Calculated properties

Au₄N₃Br₂Cl in C2 | DFT-PBE (remark: doubtful) | density of electronic states g(E) within roughly 0.2 eV on either side of the Fermi level: 0.285 states/eV per atom